{"compound": "HfSTe", "space_group": "P3̄m1, no. 164", "method": "r2SCAN+D3(BJ)", "lattice constant a [angstrom]": 3.764, "lattice parameter c [angstrom]": 12.80}